| crystal | case | theory | remark | result |
|---|---|---|---|---|
| shorted capacitor of wurtzite Al0.67Sc0.33N (0001) on Ti-ended TiN(111) and under W(110) | 8 cation planes thick, ordered alloy with zigzag chains of the rarer cation, rock-salt TiN and bcc W strained to fit the film, abrupt single-domain model, polarized away from the top interface, at the interface that the polarization points toward | r2SCAN+rVV10 | not checked against measurements; the bottom electrode is strained by up to 5.6% | d_int (last cation plane of the film to first plane of the electrode) 2.61 angstrom; vertical buckling in the electrode's terminating layer at the interface 0.23 angstrom; areal Bader charge density of the nearer half of the electrode 0.01 e/nm²; Bader atomic charge averaged over the film's outermost N atoms -2.23 e; signed distance from the film's outermost cation plane to its outermost nitrogen atom (outward positive) -0.51 angstrom |
| zero-bias junction of FE Hf0.5Zr0.5O2(001) (Pca2_1) with Ti-terminated TiN(111) on both sides | 8 cation planes thick, ordered alloy, rock-salt TiN strained to fit the film, abrupt single-domain model, polarization counted from cubic fluorite, with Mo in place of the metal of the electrode's first plane at its top interface, polarized away from the top interface, at the interface that the polarization points away from | r2SCAN+rVV10 | not checked against measurements; the film became distorted at an interface | d_int (last cation plane of the film to first plane of the electrode) 2.64 angstrom; vertical buckling in the electrode's terminating layer at the interface 0.21 angstrom; areal Bader charge density of the nearer half of the electrode 3.69 e/nm²; Bader atomic charge averaged over the film's outermost O atoms -1.27 e; signed distance from the film's outermost cation plane to its outermost oxygen atom (outward positive) 1.64 angstrom |
| short-circuited TaN(111)/wz-Al0.86B0.14N(0001)/TaN(111) heterostructure with each electrode terminated by its Ta plane | 8 cation planes thick, ordered alloy with zigzag chains of the rarer cation, rock-salt TaN strained to fit the film, single domain, at the interface that the polarization points away from | r2SCAN+rVV10 | not checked against measurements; an interface reacted | d_int (last cation plane of the film to first plane of the electrode) 2.54 angstrom; vertical buckling in the electrode's terminating layer at the interface 0.46 angstrom; areal Bader charge density of the nearer half of the electrode 5.14 e/nm²; Bader atomic charge averaged over the film's outermost N atoms -2.21 e; signed distance from the film's outermost cation plane to its outermost nitrogen atom (outward positive) 0.86 angstrom |
| short-circuited Mo(110)/wurtzite Al0.67Sc0.33N(0001)/Mo(110) capacitor | 8 cation planes thick, ordered alloy with zigzag chains of the rarer cation, bcc Mo strained to fit the film, abrupt single-domain model, with Nb in place of the metal of the electrode's first plane at its top interface, polarized away from the top interface, at the interface that the polarization points away from | r2SCAN+rVV10 | not checked against measurements | d_int (last cation plane of the film to first plane of the electrode) 2.61 angstrom; vertical buckling in the electrode's terminating layer at the interface 0.43 angstrom; areal Bader charge density of the nearer half of the electrode 4.71 e/nm²; Bader atomic charge averaged over the film's outermost N atoms -2.11 e; signed distance from the film's outermost cation plane to its outermost nitrogen atom (outward positive) 0.85 angstrom |